Calculated properties

Formula	Space group	Case	Functional	Remark	Result
HfSrBaS4	Cmmm, No. 65	-	PBEsol	doubtful	hole effective mass (harmonic mean over directions) 0.821 m₀
Al2O3	Pbcn	Zn substituting for Al, 1 in 16	HSE06	doubtful: it includes the strain energy of another functional's geometry	substitution energy E_sub 6.67 eV